{"compound": "W2GeSi3", "space_group": "P4/nmm", "method": "r2SCAN", "ρ(300 K) [μΩ-cm]": 13.4}